Formula, Functional, E − E_start [eV]
"Si: the Si(001) surface with 1 Ge, 1 P and 3 H added, structure a86d7f", PBEsol, -0.16